Formula  Symmetry  Method  V/N [Å^3/atom]
Co3Sn3As4  Pbca  r²SCAN+rVV10  17.6